| compound | space group | theory | remark | energy of mixing ΔE_mix (reference states: Rb2LuGaBr6 and Rb2LuGaCl6, both in space group R-3) [meV/atom] |
|---|---|---|---|---|
| Rb2LuGaBrCl5 | P1 | PET-OMAD-S (machine-learned potential) | doubtful: the cell and its end members may not have kept one structure | -5.180 |